| formula | symmetry | system | functional | calculated band gap [eV] |
|---|---|---|---|---|
| Nb2Re2STe7 | P3m1 | - | HSE06 | 0.0 |
| YNi4Si6 | I-42m | - | MS0 | 0.0 |
| L12 Pd3V | - | +3% uniaxial deformation along [001] | r2SCAN | 0.0 |
| CdAuKTe2 | P2/c, No. 13 | - | N12-SX | 2.3 |